Computed values

r²SCAN+rVV10 run on amorphous Si66Ba34 oxide (remark: a learned potential made the glass) finished: mean Born charge (Ba) = 2.61 e, mean Born charge (O) = -1.77 e, mean Born charge (Si) = 3.12 e
r2SCAN run on non-crystalline SrO-doped SiO₂ (11 mol% SrO) (remark: a learned potential made the glass) finished: static dielectric constant = 4.763
r²SCAN+rVV10 run on amorphous Hf42Zr39Al19 oxide (remark: a learned potential made the glass) finished: density = 6.944 g/cm³, Young's modulus = 143.174 GPa, mean coordination of the cations = 6.074, mean bond length = 2.067 Å, formation energy = -3.606 eV/atom
r2SCAN run on a-Zr₆₅W₁₄Cu₁₂Si₉ (remark: a learned potential made the glass; this method failed its lab check) finished: total thermal conductivity (600 K) = 9.41 W/(m K)